Computed values

| formula | case | functional | remark | infrared intensity (per cell, field normal to the surface) [km/mol] |
|---|---|---|---|---|
| α-cristobalite SiO2(101) with 4.9 single silanols per nm² | band of the O-H stretch of weakly hydrogen-bonded OH bonded to Si (the higher in wavenumber of 2 such; 4 modes per cell), 1.6 nm² cell | rev-vdW-DF2 | not checked against measurements | 10 |